Computed values

According to ωB97X-D3(BJ), the vapor-phase ligand metathesis of RhF6 with SiH(CH3)3 giving RhHF5 and SiF(CH3)3 (remark: a species has a lower, rearranged form) has a length of the newly formed Rh–H bond in the first product of 1.55 Å, a Mayer bond index for the Rh-H bond formed in the first product of 0.82 and a Hirshfeld stockholder charge on the first product's rhodium atom of 0.92 e.